First-principles data

crystal	symmetry	system	functional	remark	result
ordered MnTe0.75Se0.25	Pm-3m	-	PBEsol	not the ground state	density of states within about 0.2 eV of the Fermi level 0.688 states/eV per atom; spin polarisation near the Fermi level -37.36 %; largest spin moment on one atom 3.938 μB
intermetallic Ti2Sn	P6_3/mmc	+1% equibiaxial strain in (0001), other strain components zero	TPSS	doubtful	density of states within about 0.2 eV of the Fermi level 0.589 states/eV per atom
ZrTi2VC4 (zirconium titanium vanadium carbide)	Pmmm	-3.6% (001) biaxial strain	PBE	-	density of states within about 0.2 eV of the Fermi level 0.306 states/eV per atom; energy relative to the unstrained cell 49.72 meV/atom; mean in-plane stress, positive in tension -22.01 GPa
Hf3VSe8 (hafnium vanadium selenide)	-	2D sheet, biaxially strained in plane by +0.8%	PBEsol	doubtful: the average over energy may be far from the value at the Fermi level itself, and can even change the other way	density of states within about 0.2 eV of the Fermi level 0.487 states/eV per atom